DFT results

When Cl on O's site next to Y on Zr's site in monoclinic ZrO2 [P21/c] (charge -1, spin 1/2, on the O site with 3 Zr at a mean 2.09 Å, about C1 symmetry, nucleus: Zr with 6 O at 2.09 to 2.29 Å and 1 Cl at 2.46 Å, with the most spin) is calculated with PBEsol on HSE06 geometries (remark: hardly checked against measurements for such a metal; much of the isotropic part may be the PAW potential's error; the isotropic part is numerically unsure by about 3 MHz; the orbital term is left out, and may be large; the isotropic part lacks core polarization), the isotropic ⁹¹Zr hyperfine coupling a is 32.7 MHz.